DFT results

Na₂PdO₃ (space group C2/m) / RPA@r2SCAN (remark: doubtful: it includes the strain energy of another functional's geometry) / formation energy -1.24 eV/atom
Ta₃W₂ (space group C2/m) / HSE06 / formation energy -0.07 eV/atom
CaZnCdSO₆ (space group R3) / r2SCAN / formation energy -1.57 eV/atom
C₂₀H₁₄MnS₁₀ (space group P1̄) / r2SCAN (remark: doubtful: it includes the strain energy of another functional's geometry) / formation energy 0.00 eV/atom
PdAu₆In₂ (space group C2/m) / r2SCAN / formation energy -0.20 eV/atom
Mg₂PdAl (space group P6₃/mmc) / LDA (remark: doubtful: it includes the strain energy of another functional's geometry) / formation energy -0.52 eV/atom
LaAuTe₂ (space group Pc) / MS2 (remark: doubtful: it includes the strain energy of another functional's geometry) / formation energy -0.88 eV/atom
Ce₃FeIn (space group Pm3̄m) / r2SCAN / formation energy -0.15 eV/atom
Au7Pt2 (space group P-31m) / PBEsol / formation energy 0.02 eV/atom
monoclinic NbTe₂ (space group C2/m) / optB88-vdW (remark: doubtful: it includes the strain energy of another functional's geometry) / formation energy -0.45 eV/atom
CeNi (space group Pm3̄m) / optB86b-vdW / formation energy -0.21 eV/atom; vs measured: CeNi (Cmcm): formation enthalpy = -0.314 eV/atom (298 K, high temperature calorimetry)
Sr4Bi2O (space group I4mm) / PBEsol / formation energy -1.53 eV/atom
C₆H₉GaF₃NO (space group P2₁/c) / SevenNet-l3i5+D3(BJ) (machine-learned potential) / formation energy -0.71 eV/atom
CoFe2Ni5 (space group Cmmm) / PET-OMat-S (machine-learned potential) / formation energy -0.06 eV/atom
Pt2Cu3Au3 (space group Pm), Pm order with 33% unlike pairs / r2SCAN / formation energy -0.05 eV/atom
Pt₂AgSn₄ (space group R3̄m) / AM05 (remark: doubtful: it includes the strain energy of another functional's geometry) / formation energy -0.31 eV/atom